Calculated properties

Crystal	Space group	Case	measured	Theory	Remark	Result
VMoNi$_4$	No. 12	-	-	PBEsol	-	computed VBM–CBM gap 0.00 eV
PbZnS$_2$	No. 160	As$_\text{S}$ defect (3-fold site), 1 of 14 replaced	-	r²SCAN+rVV10	-	M$_{tot}$ per cell 0.925 Bohr magnetons; max. atomic spin moment m$_s$ 0.292 Bohr magnetons
Ag$_2$O$_3$	No. 43	V$_\text{Ag}$ (q = 0) defect, 30 atoms per supercell	-	PBEsol	-	M$_{tot}$ per cell 3.001 Bohr magnetons
CrNbC$_2$	No. 187	-	-	PET-MAD-S 1.6 (machine-learned potential)	-	average volume per atom 10.0 Å^3/atom
D023 ZrAl$_3$	No. 139	-	-	PBEsol	-	density of states within about 0.4 eV of the Fermi energy 0.271 states/eV per atom
Ga$_2$AlP$_2$As	No. 156	-	-	PBE	-	lowest ω$_{opt}$(Γ) (< 0 if imaginary) 63.29 1/cm
2H-SnS2	P-3m1	-	band gap 2.2 eV (n-type)	PBEsol	-	computed VBM–CBM gap 1.13 eV
ordered Mg$_{0.5}$Zn$_{0.5}$O	No. 166	V$_\text{Zn}$ (q = 0) defect, -1.5% biaxial strain in the (0001) plane (cubic {111}), 28-atom supercell, referenced to the pure elements	-	LDA	doubtful: it includes the strain energy of another functional's geometry	E$_f$ 5.14 eV
ZnO	R3m	In substituting for Zn (site 4 of 5), 20% In	-	PBEsol	-	lattice constant a 3.280 angstrom; unit cell dimension c 40.73 angstrom; avg. dopant–NN distance (4 neighbors) 2.168 angstrom; relative change in mean atomic volume 7.487 %
rutile-type MgF$_2$	-	Ag$_\text{Mg}$ defect, 1-in-8 doping, with +1.5% equibiaxial strain parallel to (001)	-	LDA	doubtful: it includes the strain energy of another functional's geometry	ΔE$_{sub}$ 8.19 eV
CrGeTe$_2$	No. 58	(100) face, t$_{film}$ = 13.6 Å	-	PBE	-	average nearest-neighbour interatomic distance 2.808 angstrom; geometric slab thickness excluding atomic radii 12.97 angstrom; minimum nearest-neighbour distance 2.724 angstrom
ordered AlTe$_{0.5}$Se$_{0.5}$	No. 160	2D sheet, 4 monolayers	-	PBE+D3(BJ)	-	cleaving energy 0.31 J/m2